Calculated properties

| formula | symmetry | functional | remark | result |
|---|---|---|---|---|
| AgCu<sub>3</sub> | Pmma, #51 | DFT (r2SCAN) | - | resistivity ρ at 300 K 2.3 uOhm cm |
| calcium pyroniobate | Cmc2<sub>1</sub>, #36 | DFT (r2SCAN) | without LO-TO splitting | ω<sub>max</sub>(Γ) 887 cm^-1 |